DFT results

hybrid DFT (HSE06) predicts that O-deficient site (V_O) with added N close to the a-HfO2/a-SiO2 interface (a-HfO2 side of interface 1, d = 5.5 Å) (remark: one site in one model; shallow levels aren't counted; the passivant doesn't stay bonded at the defect; the defect moves or rebonds away from this site; includes a wider rearrangement of the stack; a more oxidized form may be more stable) has a stable charge with the Fermi level at the VBM of amorphous HfO2 of 5 e and a stable charge with the Fermi level at the CBM of amorphous HfO2 of -1 e.